Calculated properties

low-density amorphous InGaZnO4 (5.24 g/cm³) with one O atom replaced by Cl, mean value over the sites | HSE (remark: a learned potential made the glass; not checked against measurements) | O vacancy filling energy relative to ½Cl2 (q = 0 empty, q = +1 filled, E_F at the CBM, negative if exothermic) -2.08 eV | O vacancy filling energy relative to ½Cl2 (q = +2 empty, q = +1 filled, E_F at the CBM, negative if exothermic) -2.56 eV